Crystal; Functional; Remark; Energy change on moving the defect from bulk TaN to the boundary (negative if energetically favourable) [eV]
diffusion of the O interstitial or interstitialcy along the (11-22) twin boundary in WC-type TaN; RPBE; not checked against measurements; -3.63